According to r²SCAN+rVV10, a CuInP2S6-type monolayer of CuInP2S6 (at +1% biaxial strain, uniform polarization reversal at fixed lattice, starting with the dipole pointing up, s is the path length over all atoms) (remark: not checked against measurements) has a V(top vacuum) − V(bottom vacuum) at s = 0.28 Å of 0.43 V, a V(top vacuum) − V(bottom vacuum) at s = 0.65 Å of 0.34 V, a V(top vacuum) − V(bottom vacuum) at s = 1.02 Å of 0.21 V, a V(top vacuum) − V(bottom vacuum) at s = 1.45 Å of 0.08 V, a V(top vacuum) − V(bottom vacuum) at s = 1.69 Å of 0.02 V and a V(top vacuum) − V(bottom vacuum) at s = 1.95 Å of 0.00 V.